Computed values

compound	symmetry	method	result	experiment
NaGdAu2Ge2	P-3m1	DFT-PBE	volume 21.7 Å^3/atom	-
Cs$_{3}$NiO$_{3}$	No. 38	PBE0	largest atom-resolved magnetic moment 1.79 μB; magnetization 0.00 T; E(lowest non-FM order) − E(FM) -2 meV per magnetic atom	-
B$_{2}$Co$_{3}$Y	No. 191	DFT (r2SCAN)	formation enthalpy -0.40 eV atom⁻¹	-
AgCl$_{2}$InO	No. 59	r²SCAN+rVV10	formation enthalpy -1.28 eV atom⁻¹	-
Li$_{2}$PtSb	No. 216	DFT (r2SCAN)	calculated density 8.75 g/cm3; decomposition energy (negative if stable) -20 meV per atom; crystal binding energy relative to isolated atoms 3.58 eV atom⁻¹; total density of states (TDOS) at E$_{F}$ 0.30 per eV per atom	-
MgFe3B8O16	P-4	r²SCAN+U	magnetic moment per atom 0.14 μB per atom	-
tetragonal spinel manganese(II,III) oxide	-	a study of an altermagnet's splitting in HSE06 (with r²SCAN's k-mesh correction)	mean AM spin splitting at the HSE06 level 0.037 eV	-
K$_{2}$Mn(SO$_{4}$)$_{2}$·2H$_{2}$O	No. 2	r²SCAN+U	formation enthalpy -1.73 eV atom⁻¹	K2Mn(SO4)2(H2O)2 (phase not stated): formation enthalpy -743.7 kcal/mol (298 K)
KMn3O4	I-4	hybrid DFT (HSE06)	magnetic moment per atom 0.50 μB per atom	-
Pb$_{2}$Pt	No. 140	r²SCAN+rVV10	formation enthalpy -0.17 eV atom⁻¹	-
AlGeNaO$_{4}$	No. 10	r²SCAN+rVV10	K$_{0}$ 93 GPa	-
Fe$_{3}$Mg$_{3}$O$_{8}$	No. 44	r²SCAN+U	volume 10.5 Å^3/atom	-